With PBE, we obtain for Cu<sub>Fe</sub> in FeNi<sub>3</sub> (I4/mmm) (20% Cu doping) a near-Fermi-level density of states (DOS, window half-width ≈ 0.4 eV) of 0.985 states/eV per atom, a near-E<sub>F</sub> spin polarization of -58.09 %, a net spin magnetisation per cell of 20.25 μ_B and a largest local magnetic moment (spin contribution) of 2.829 μ_B.
Calculations on Ga<sub>7</sub>AsP<sub>3</sub>Sb<sub>3</sub> (R3) with HSEsol (remark: doubtful: it includes the strain energy of another functional's geometry) yield a mixing energy relative to Ga<sub>7</sub>As<sub>4</sub>Sb<sub>3</sub> and Ga<sub>7</sub>P<sub>4</sub>Sb<sub>3</sub> in the R3 structure of 0.332 meV per atom.
With mBJ, we obtain for Pb<sub>Y</sub> in AlYScN<sub>3</sub> (P3m1) (substituted fraction x = 1/4) a calculated maximum bandgap in the neighbourhood of the Fermi energy of 0.874 eV and a calculated HOMO-LUMO energy gap ΔE<sub>HL</sub> of 0.000 eV.
With SCAN, we obtain for the (010) surface of NbVO5 (Cm) (7.5 Å film) an E<sub>vac</sub> − E<sub>CBM</sub> of 5.10 eV.